Calculated properties

At the r²SCAN+SOC level, the (11-20) surface plane of Hf2MgC (R3m) (thickness t = 9.8 Å) shows a N(E) within ~0.2 eV of EF of 0.656 states/eV per atom.
According to GGA-PBEsol, the (10-10) surface plane of Zr8NO2 (P-3m1) (thickness t = 5.8 Å) has a N(E) within ~0.2 eV of EF of 1.106 states/eV per atom.